We ran r2SCAN on SrAuNiZn (space group R3m) (remark: doubtful) and found that its resistivity from phonons at 300 K (in the basal plane) is 51.65 μΩ cm, its resistivity from phonons at 300 K (along c) is 323.0 μΩ cm, its electron-phonon coupling constant λ is 1.417 and its electrons' mean free path at 300 K is 2.042 nm.
When NbNiCu2 (space group #59) is calculated with PBEsol, the formation energy is -0.06 eV/atom.
We ran Stillinger-Weber (force field) on Cd8S3SeTe4 (space group #156) (remark: without LO-TO splitting) and found that its highest zone-center phonon frequency is 345 cm-1.
When ordered Zn0.75Cd0.25Te (space group #215) is calculated with PET-OMat-S+D3(BJ) (machine-learned potential), the mean lattice thermal conductivity at 300 K is 6.732 W/(m K) and the mean lattice thermal conductivity at 300 K with a single isotope of each element is 6.901 W/(m K).